{"formula": "VPd5", "sg": "Cmmm", "xc": "optPBE-vdW", "N(E) within ~0.2 eV of E_F [states/eV per atom]": 1.055, "spin polarisation in the vicinity of the Fermi level [%]": 38.32, "highest spin moment of any atom [μ_B]": 0.904}